Formula, Symmetry, Case, lab value, Theory, Result
orthorhombic Ti3Sn, No. 59, -, Ti3Sn (P63/mmc): density = 6 g/cm³, r²SCAN, a 4.758 Å; cell parameter along the b axis 5.710 Å; unit-cell edge length c 5.264 Å; ρ 6.091 g/cm^3; mean nearest-neighbor separation 2.840 Å; minimum distance from Sn to its nearest neighbors 2.856 Å
LaPtPdIn, P63mc, -, -, PBEsol, a 4.620 Å; unit-cell edge length c 9.211 Å; ρ 10.83 g/cm^3; mean nearest-neighbor separation 2.838 Å
orthorhombic Ru4CoNi3, No. 44, at 10 GPa, -, PBEsol, a 2.588 Å; cell parameter along the b axis 16.04 Å; unit-cell edge length c 4.480 Å; ρ 11.42 g/cm^3; mean nearest-neighbor separation 2.489 Å; minimum distance from Ru to its nearest neighbors 2.479 Å
trigonal HfTaSnTe6, No. 156, -, -, r2SCAN+D3(BJ), a 3.931 Å; unit-cell edge length c 20.31 Å; ρ 7.598 g/cm^3; mean nearest-neighbor separation 2.870 Å; minimum distance from Te to its nearest neighbors 2.834 Å; longest Te bond length in the first coordination shell 2.907 Å
tetragonal YNbO4, I41/a, at 8 GPa, "YNbO4 (fergusonite, tetragonal, I41/a) at ambient pressure: density = 5.7 g/cm³ (natural mineral); YNbO4 (scheelite, I41/a) at ambient pressure: a = 5.16, c = 10.91 Å", r²SCAN, a 5.126 Å; unit-cell edge length c 10.72 Å; ρ 5.796 g/cm^3; mean nearest-neighbor separation 1.940 Å; minimum distance from Nb to its nearest neighbors 1.869 Å; longest Nb bond length in the first coordination shell 1.869 Å
hexagonal CoPd5, No. 187, -, -, PBEsol, a 2.713 Å; unit-cell edge length c 13.20 Å; ρ 11.66 g/cm^3; mean nearest-neighbor separation 2.634 Å; minimum distance from Co to its nearest neighbors 2.554 Å; longest Co bond length in the first coordination shell 2.713 Å
orthorhombic Co2Ni3Si10, No. 71, -, -, r²SCAN, a 3.775 Å; cell parameter along the b axis 5.332 Å; unit-cell edge length c 18.89 Å; ρ 5.022 g/cm^3; mean nearest-neighbor separation 2.286 Å; minimum distance from Si to its nearest neighbors 2.266 Å
tetragonal Pb2ZrO2Se2, No. 139, +3% uniaxial strain along [110], -, HSE06, a 4.246 Å; unit-cell edge length c 16.11 Å; ρ 7.958 g/cm^3; mean nearest-neighbor separation 2.558 Å; minimum distance from Pb to its nearest neighbors 3.011 Å; longest Pb bond length in the first coordination shell 3.146 Å
monoclinic Sr3Zn4Si2, No. 12, +2.25% biaxial strain in the (001) plane, -, r²SCAN, a 11.97 Å; cell parameter along the b axis 4.410 Å; unit-cell edge length c 8.677 Å; ρ 4.284 g/cm^3; mean nearest-neighbor separation 2.753 Å; minimum distance from Sr to its nearest neighbors 3.262 Å
HfZr2NiSi4, Pm, -2.25% biaxial strain in the (010) plane, -, r²SCAN, a 4.973 Å; cell parameter along the b axis 3.820 Å; unit-cell edge length c 6.912 Å; ρ 6.818 g/cm^3; mean nearest-neighbor separation 2.471 Å; minimum distance from Si to its nearest neighbors 2.265 Å
orthorhombic MoCoPt2, No. 25, spins parallel, -, PBEsol, a 2.691 Å; cell parameter along the b axis 4.359 Å; unit-cell edge length c 4.774 Å; ρ 16.16 g/cm^3; mean nearest-neighbor separation 2.664 Å
tetragonal Zr2AgNi3In2, No. 115, +3% uniaxial strain along [001], -, r²SCAN, a 4.433 Å; unit-cell edge length c 6.705 Å; ρ 8.770 g/cm^3; mean nearest-neighbor separation 2.739 Å; minimum distance from Ni to its nearest neighbors 2.698 Å; longest Ni bond length in the first coordination shell 3.353 Å
monoclinic SnSi3O8, No. 5, -, -, PBEsol, a 7.219 Å; cell parameter along the b axis 7.181 Å; unit-cell edge length c 7.238 Å; ρ 2.929 g/cm^3; mean nearest-neighbor separation 1.651 Å; angle between the a and c axes of the conventional cell 90.40 °
monoclinic ScTi5N6, No. 12, at 2 GPa, -, r²SCAN, a 5.229 Å; cell parameter along the b axis 9.054 Å; unit-cell edge length c 5.229 Å; ρ 5.240 g/cm^3; mean nearest-neighbor separation 2.111 Å; minimum distance from N to its nearest neighbors 2.100 Å
orthorhombic Mg2AgF5, No. 63, -, -, HSE06, a 3.896 Å; cell parameter along the b axis 10.32 Å; unit-cell edge length c 10.10 Å; ρ 4.114 g/cm^3; mean nearest-neighbor separation 2.040 Å; minimum distance from Ag to its nearest neighbors 2.417 Å
hexagonal AlB2N3, No. 176, -, -, r2SCAN+rVV10, a 4.676 Å; unit-cell edge length c 6.537 Å; ρ 2.431 g/cm^3; mean nearest-neighbor separation 1.513 Å
tetragonal MnCu5As, No. 123, -, -, r²SCAN, a 3.742 Å; unit-cell edge length c 6.831 Å; ρ 7.768 g/cm^3; mean nearest-neighbor separation 2.505 Å; minimum distance from As to its nearest neighbors 2.465 Å; longest As bond length in the first coordination shell 2.465 Å
tetragonal Mo3Pt5, No. 123, -, -, r²SCAN, a 2.745 Å; unit-cell edge length c 16.13 Å; ρ 17.25 g/cm^3; mean nearest-neighbor separation 2.728 Å; minimum pair distance r_min around Pt sites 2.718 Å
Bi2SSe2, C2/m, at 0.5 GPa, -, r2SCAN+D3(BJ), a 14.41 Å; cell parameter along the b axis 4.066 Å; unit-cell edge length c 9.795 Å; ρ 7.090 g/cm^3; mean nearest-neighbor separation 2.734 Å; average distance from the Bi site to its first coordination shell 2.851 Å
orthorhombic Li2Ba2BiSb, No. 74, +2% biaxial strain in the (001) plane, -, HSE06, a 7.192 Å; cell parameter along the b axis 7.191 Å; unit-cell edge length c 15.06 Å; ρ 5.280 g/cm^3; mean nearest-neighbor separation 3.134 Å; minimum distance from Bi to its nearest neighbors 3.019 Å
monoclinic C2H4P4, No. 9, -, -, HSE06+D3, a 6.117 Å; cell parameter along the b axis 14.58 Å; unit-cell edge length c 8.112 Å; ρ 1.419 g/cm^3; mean nearest-neighbor separation 1.454 Å; angle between the a and c axes of the conventional cell 100.5 °
rhombohedral Co2AuSn4, No. 166, at 2.5 GPa, -, r²SCAN, a 4.128 Å; unit-cell edge length c 26.95 Å; ρ 9.890 g/cm^3; mean nearest-neighbor separation 2.600 Å; minimum distance from Sn to its nearest neighbors 2.570 Å; longest Sn bond length in the first coordination shell 3.158 Å
orthorhombic TaW3S4Se4, No. 44, -0.8% biaxial strain in the (010) plane, -, r2SCAN+D3(BJ), a 3.247 Å; cell parameter along the b axis 25.48 Å; unit-cell edge length c 5.618 Å; ρ 8.408 g/cm^3; mean nearest-neighbor separation 2.451 Å; minimum distance from S to its nearest neighbors 2.403 Å
monoclinic Cd2Sn2SiO8, No. 12, at 5 GPa, -, r²SCAN, a 12.59 Å; cell parameter along the b axis 3.089 Å; unit-cell edge length c 9.924 Å; ρ 6.417 g/cm^3; mean nearest-neighbor separation 1.935 Å; minimum distance from Sn to its nearest neighbors 1.956 Å
C6H4F4Br2P2, P-1, at 4.5 GPa, -, HSE06+D3, a 5.559 Å; cell parameter along the b axis 6.062 Å; unit-cell edge length c 7.889 Å; ρ 2.750 g/cm^3; mean nearest-neighbor separation 1.331 Å; minimum distance from C to its nearest neighbors 1.080 Å
tetragonal HfMnRhFe, No. 111, -, -, PBEsol, a 6.135 Å; unit-cell edge length c 5.978 Å; ρ 11.58 g/cm^3; mean nearest-neighbor separation 2.605 Å
trigonal AuCu3Sn4, No. 164, +0.5% uniaxial strain along [11-20], -, r²SCAN, a 4.192 Å; unit-cell edge length c 10.30 Å; ρ 9.100 g/cm^3; mean nearest-neighbor separation 2.619 Å; minimum distance from Sn to its nearest neighbors 2.702 Å; longest Sn bond length in the first coordination shell 2.838 Å
monoclinic Pb3GeO8, No. 3, -1.5% biaxial strain in the (001) plane, -, r²SCAN, a 4.787 Å; cell parameter along the b axis 5.759 Å; unit-cell edge length c 5.386 Å; ρ 9.204 g/cm^3; mean nearest-neighbor separation 1.993 Å; minimum distance from O to its nearest neighbors 1.872 Å
laitakarite (Bi4Se3), -, -, "a = 4.27, c = 39.9 Å (single crystal)", r2SCAN+rVV10, a 4.276 Å; unit-cell edge length c 40.76 Å; ρ 8.282 g/cm^3; mean nearest-neighbor separation 2.952 Å
trigonal Cr5W4, No. 164, -, -, PBEsol, a 4.217 Å; unit-cell edge length c 7.737 Å; ρ 13.87 g/cm^3; mean nearest-neighbor separation 2.548 Å
monoclinic Pd3Sn4, No. 12, -, -, r²SCAN, a 12.73 Å; cell parameter along the b axis 4.237 Å; unit-cell edge length c 5.530 Å; ρ 9.117 g/cm^3; mean nearest-neighbor separation 2.714 Å; angle between the a and c axes of the conventional cell 104.2 °
Ni3O4, Cmmm, -, -, r²SCAN, a 5.830 Å; cell parameter along the b axis 7.890 Å; unit-cell edge length c 2.857 Å; ρ 6.066 g/cm^3; mean nearest-neighbor separation 1.911 Å; minimum distance from O to its nearest neighbors 1.871 Å